DFT results

[DFT (r2SCAN)] (1 0 0) Gd2S3-type scandium oxide surface: ionisation energy I at the semilocal level = 7.08 eV, semilocal EA = 4.19 eV